Task: estimate the ωB97M-V//ωB97X-D3(BJ) result for the gas-phase dissociative ionization e⁻ + HfCp2(OH)2 → HfCp(OH)2 + Cp⁺ + 2 e⁻ (remark: not checked against measurements).
Answer: thermochemical threshold energy at 0 K 12.05 eV

Q: What does DD-r2SCAN give for tellurium at the oxygen position in baddeleyite (zirconia) (on O bonded to 3 Zr at 2.09 Å on average, magnetization 0 μB per cell at charge +2 and 1 μB per cell at charge +1, not the lowest-energy form at charge +1) (remark: it has rearranged away from the named sites; one charge is never the lowest (negative U); such values missed their lab check)?
A: The emission width at 0 K (electron capture at charge +2) is 0.51 eV.

Task: estimate the DD-PBE0 + transition-state theory with r2SCAN prefactors result for a V_O filled by two H in amorphous In-Zn-O, In:Zn = 1:3 (site-averaged) (remark: a learned potential made the glass; not checked against measurements; in r2SCAN it would probably ionise first at some sites; a larger cell would probably lower r2SCAN's barrier at most sites).
Answer: log10 of the lowest-barrier hop's rate per second (charge 0, from two H on metals to H2, at 100 °C) -3.1, log10 of the lowest-barrier hop's rate per second (charge 0, from two H on metals to H2, at 250 °C) 1.6 and log10 of the lowest-barrier hop's rate per second (charge 0, from two H on metals to H2, at 400 °C) 4.2

Q: What does DD-r2SCAN give for Tc on Ga's site in β-Ga2O3 (space group C2/m) (on the Ga site with 6 O neighbours at a mean 2.00 Å, net spin 2 μB at charge +2 and 3 μB at charge +1) (remark: such barriers missed their lab check, and real ones can be far lower)?
A: The classical capture barrier from the configuration-coordinate curves (electron capture at charge +2) is 2.26 eV.

Q: What does r2SCAN ΔSCF on r2SCAN+rVV10 geometries give for an O atom (in C4H10AlO4; bonded to C and O; accepting an H bond from O) of the adsorbed product of the step O-AlMe(OiPr)* + O3 → O-Al(OiPr)(OOOMe)* (earlier: AlMe2(OiPr) monomer binds at O-H and loses Me as CH4) on (101) face of alpha-cristobalite SiO2 carrying 4.9 hydroxyls per square nanometre as single silanols (surface coverage 0.61 nm⁻²) (remark: its lab check passed, but had no case like this; the product may have lower forms; less sure, as electrons probably drifted into a level that the hole pulls down)?
A: The core-level O 1s binding energy (from the vacuum level of the adsorbate-free surface, calibrated to one measured line) is 539.64 eV, the core-level O 1s binding-energy shift (relative to the substrate's own line) is 1.67 eV and the final-state (screening) part of the O 1s shift (relative to the substrate's own line) is -0.67 eV.

Q: What does PBEsol ΔSCF on r2SCAN geometries give for an O atom (bonded to 1 Si at 1.67 Å and 1 W at 1.91 Å with an angle of 103°; 2.1 Å into the amorphous SiO2 from the electrode's outer plane) in a stack of sandwich of non-crystalline SiO2 between tungsten (110) slabs enriched in oxygen by 1.8 atoms per nm² (remark: atoms' shifts narrowly missed their lab check; one small model of the interface; the stack has a lower, rebuilt form; the shift's zero is unsure by a few tenths of an eV)?
A: The core-level O 1s binding-energy shift (relative to the mean line 3 to 5.5 Å from the metal in the amorphous SiO2) is -2.36 eV, the initial-state part of the O 1s shift (relative to the mean line 3 to 5.5 Å from the metal in the amorphous SiO2) is -0.39 eV and the final-state (screening) part of the O 1s shift (relative to the mean line 3 to 5.5 Å from the metal in the amorphous SiO2) is -1.97 eV.

Task: estimate the r2SCAN on r2SCAN+rVV10 geometries result for Y_Hf–V_O complex at the 180° (010) domain wall in orthorhombic Pca2_1 Hf0.5Zr0.5O2 (with the tetragonal pattern reversed and the polar layers in register, which is locally Pbca, cations ordered in planes that alternate along c, charge +1, defect at (0, 0, 0) and (-0.25, -0.25, -0.25) of the non-polar parent's cell, 3-fold O site, one defect per 53 Å² of wall) (remark: not checked against measurements; uncorrected for its images' field, which can attract the wall).
Answer: binding energy to the wall (positive if they attract) -0.013 eV and size of its energy difference between the two domains 0.697 eV

Task: estimate the rev-vdW-DF2 result for the reaction Al(hfac)(CH3)* → Al(hfac)* + CH3* on Rh(111) (hfac: hexafluoroacetylacetonate).
Answer: Al-C distance in the transition state (breaking bond) 2.87 Å, magnitude of the transition state's imaginary frequency (rigid slab) 127 cm-1, net Bader charge on the adsorbate in the transition state 0.25 e and zero-point correction to the forward barrier -0.04 eV

Task: estimate the PBE0-D3(BJ) on r2SCAN+rVV10 geometries result for the reaction Si-H + NH3 → Si-NH2 + H2 of one molecule with one Si-H bond in amorphous silicon nitride with 20 at.% incorporated H (SiN:H, simulated as Si44N62H26) (one 1.48 Å bond sampled as typical, leaving H initially bonded to 1 Si, attacked Si lying 1.48 Å from its H neighbour and 1.71, 1.75 and 1.75 Å from its three N neighbours) (remark: the glass is a bond-switching model).
Answer: computed gap of the cell at Γ (before the molecule comes) 5.73 eV, computed gap of the cell at Γ (with the molecule beside it, before it reacts) 5.84 eV and computed gap of the cell at Γ (in the product) 5.71 eV

Task: estimate the r2SCAN ΔSCF on r2SCAN+rVV10 geometries result for a C atom (bonded to 2 H, O and C) of intact adsorbed EtOH on OH-terminated amorphous Al2O3 (7.2 OH nm⁻²) (surface coverage 0.90 nm⁻²) (remark: not checked against measurements; one small patch, and a learned potential made the glass; the surface is metastable, as it has a lower form).
Answer: core-level C 1s binding-energy shift (relative to C bonded to 2 H, O and C in gaseous EtOH) 0.31 eV, initial-state part of the C 1s shift (relative to C bonded to 2 H, O and C in gaseous EtOH) 1.27 eV and final-state (screening) part of the C 1s shift (relative to C bonded to 2 H, O and C in gaseous EtOH) -0.96 eV

Q: What does ωB97M-V//PBE0-D3(BJ) give for the gas-phase reaction ScCp2I → ScCp2 + I (remark: not checked against measurements; unsure, as CCSD(T) disagrees)?
A: The bond dissociation enthalpy at 298 K is 336.1 kJ/mol, the Gibbs energy of reaction at 298 K and 1 bar is 295 kJ/mol, the Gibbs energy of reaction at 500 K and 1 bar is 268 kJ/mol and the Gibbs energy of reaction at 700 K and 1 bar is 240 kJ/mol.

Task: estimate the DFT (r2SCAN) result for a single oxygen vacancy with an added NH unit near the amorphous HfO2/amorphous InGaZn4O7 heterointerface (d_int = 0.6 Å (in a-InGaZn4O7, from interface #1)) (remark: one site in one model; shallow levels aren't counted; the passivant doesn't stay bonded at the defect; includes a wider rearrangement of the stack).
Answer: stable charge with the Fermi level at the VBM of amorphous InGaZn4O7 4 e and stable charge with the Fermi level at the CBM of amorphous InGaZn4O7 0.00 e

Task: estimate the hybrid DFT (HSE06) result for an O vacancy holding one H (charge 0; as H on metal; the missing O was bonded to 1 In, 1 Ga and 1 Zn; nearest metals In at 1.7 Å, Zn at 2.2 Å, Zn at 3.2 Å, In at 3.4 Å and Ga at 3.4 Å) in InGaZnO4 in a low-density amorphous state at 4.75 g/cm³ (remark: not checked against measurements; a learned potential made the glass).
Answer: energy relative to the mean of the two neighbouring charge states (positive if this form is never stable) 0.06 eV

Task: estimate the PBE0-D3(BJ)//ωB97X-D3(BJ) result for the gas-phase dissociative ionization e⁻ + SnF4(py) → SnF4⁺ + pyridine + 2 e⁻ (py: pyridine) (remark: not checked against measurements).
Answer: thermochemical threshold energy at 0 K 15.12 eV

Q: What does hybrid DFT (HSE06) give for an As DB (AsGaIn back-bonded) near Al2O3/In0.5Ga0.5As(001) with As termination (1.3 Å into the In0.5Ga0.5As from interface 1, the upper As-terminated (001) face of In0.5Ga0.5As against Al2O3, total charge 0, reaction: As-H + H2O → As-OH + H2) (remark: one path at one site in one model; an end point may not be fully relaxed; more than one step, with one saddle converged; not checked against measurements)?
A: The forward barrier is 1.72 eV and the reverse barrier is 1.16 eV.

Task: estimate the rev-vdW-DF2 result for coherently strained Fe on Os(0001) (remark: the same calculation in r2SCAN+rVV10 missed its lab check on wetting).
Answer: energy per atom to add monolayer 1 from the unstrained bulk metal (negative if it wets) 0.08 eV, energy per atom to add monolayer 2 from the unstrained bulk metal 0.04 eV, energy per atom to add monolayer 3 from the unstrained bulk metal 0.24 eV, change in surface energy from the first monolayer, against the bulk metal 0.19 J/m², binding energy per atom of the first monolayer against free atoms (positive if bound) 4.95 eV and energy per atom to bury the first monolayer under the substrate's top layer 0.19 eV